Calculated properties

Crystal; Symmetry; Method; Remark; Result
Sn4I7Br; P3m1; r2SCAN with spin–orbit coupling; -; "valence-band spin-splitting energy 0.00 meV; conduction-band spin splitting Δc 30 meV; conduction-band spin-splitting coefficient α 0.52 eV Å"
Sc3MgPd4; R-3m; r2SCAN; -; "interband ε2 at 3 eV 5.8; interband ε2 at 5 eV 13"
Mn2AgRbBr6; C2/c; r2SCAN+U+rVV10; -; "shortest Mn–Br distance 2.49 Å; shortest Ag–Br distance 2.63 Å; shortest Rb–Br distance 3.28 Å"
C32H40N2O4; P1; r2SCAN+rVV10 shifted to the HSE06 gap; -; "refractive index n (λ → ∞) 1.73; ε∞ 2.99; real part of the complex refractive index at 589 nm 1.78; long-wavelength birefringence 0.264; Δn at 589 nm 0.327; Abbe number 19"
Cu3Ba6N5; P4_2mc; r2SCAN; -; "⟨q_Bader⟩(Ba) 1.29 e; ⟨q_Bader⟩(Cu) 0.16 e; ⟨q_Bader⟩(N) -1.64 e"
HoPm3Tl4S8; R-3m; r2SCAN+rVV10; -; electron effective mass 1.00 m_0
Zn2AuPt3; P4/mmm; r2SCAN; -; "interband ε2 at 0.5 eV 32; interband ε2 at 0.75 eV 19; interband ε2 at 1 eV 17; interband ε2 at 1.25 eV 15; interband ε2 at 1.5 eV 14; interband ε2 at 2 eV 18"
CrY2O6; I-42m; r2SCAN; -; "shortest Cr–O distance 1.64 Å; shortest Y–O distance 2.27 Å"
SiH3Te; P-1; r2SCAN with spin–orbit coupling; -; "valence-band spin-splitting energy 0.00 meV; spin-splitting parameter α of the valence band 0.00 eV Å; conduction-band spin splitting Δc 0.00 meV; conduction-band spin-splitting coefficient α 0.00 eV Å"
Au2CaSr2; P4/mbm; r2SCAN; -; "G 15.7 GPa; E 41.5 GPa; Poisson coefficient 0.32; crystallographic density Dx 6.61 g/cm³; bulk modulus under hydrostatic loading 38.1 GPa; universal anisotropy factor AU 0.37"
CuCeS2; P2_1/c; r2SCAN; -; "average Bader volume of Ce 19.6 Å^3; average Bader volume of Cu 13.0 Å^3; average Bader volume of S 24.1 Å^3"
Bi4GeS7; Cm; r2SCAN+rVV10; -; "Bi 6s PDOS per atom integrated over occupied states 2.0; Bi 6s-band center vs. VBM (occupied states) -10.44 eV; Bi 6p PDOS per atom integrated over occupied states 2.2; Ge 4s PDOS per atom integrated over occupied states 1.9; Ge 4s-band center vs. VBM (occupied states) -6.31 eV; Ge 4p PDOS per atom integrated over occupied states 1.8"
YMg3Pd2; Immm; r2SCAN; -; "width of the photon-energy range with hyperbolic dispersion 0.00 eV; interband ε2 averaged over 800–2500 nm 49"
Hf4RhGa; I422; r2SCAN; -; "electric field gradient Vzz at Ga 5.25 ×10²¹ V/m²; EFG asymmetry parameter η at the Ga site 0.00; Ga quadrupolar coupling constant CQ (absolute value) 21.7 MHz; highest NQR transition frequency for Ga 10.9 MHz"
VNi7; Fm-3m; r2SCAN; -; N(EF) 0.86 per eV per atom
CrCdRbF6; Imma; r2SCAN+U; -; "density of states effective mass for electrons 1.1 m_0; NC (300 K) 2.7e+19 cm⁻³; splitting between the lowest CB and the next like-spin CB 0.28 eV; m*_DOS,h 25 m_0; valence band effective density of states Nv at room temperature 3.1e+21 cm⁻³; VB1–VB2 splitting in the spin channel of the VBM 0.25 eV"
CrCs2Cl4; I4/mmm; HSE06; -; maximum absolute local magnetic moment on Cr (atomic-sphere integration) 3.49 μB
PtBa2P3; P2_1/c; r2SCAN+rVV10; -; V/N 24.9 Å³/atom
GaRuCu2; P4/mmm; r2SCAN; -; "closest Cu–Cu contact distance 2.54 Å; shortest Ru–Ga distance 2.54 Å"
Bi2Ca2Ba2O; I4/mmm; HSE06; -; calculated band gap Eg 0.86 eV
Sr2Au3Ga4Ge; P-4m2; r2SCAN; -; formation energy -0.59 eV per atom
Y2Mg3In; Fmmm; r2SCAN; metallic, and in good metals electrons carry most of the heat; "bulk modulus divided by modulus of rigidity 1.39; vl 4.94 km/s; shear wave velocity 2.99 km/s; Debye velocity 3.30 km/s; ΘD 333 K; minimum lattice thermal conductivity 0.69 W/mK"
Ba2PbO6H6; R-3; HSE06; -; "calculated min. direct gap 4.50 eV; calculated band gap with SOC 3.72 eV; calculated minimum vertical band gap in the presence of SOC 4.23 eV"
Au2AgPd; Fm-3m; r2SCAN; -; "Pd 4d contribution to N(EF) in states per eV per Pd atom 0.30; Ag 4d contribution to N(EF) in states per eV per Ag atom 0.048; Au 5d contribution to N(EF) in states per eV per Au atom 0.066"